crystal & space group & case & functional & remark & net spin on the atom (in its Voronoi cell) [electrons] \\
\hline
diamond cubic Si & Fd-3m, cubic & tin–vacancy pair (V$_\text{Si}$–Sn$_\text{Si}$), charge -1, spin 1/2, about C2h symmetry, nucleus: Si with 4 Si at 2.35 to 2.36 Å, 3.9 Å from the atom with the most spin, mean of 4 alike & r2SCAN on HSE06 geometries & sensitive to the k-mesh & 0.017 \\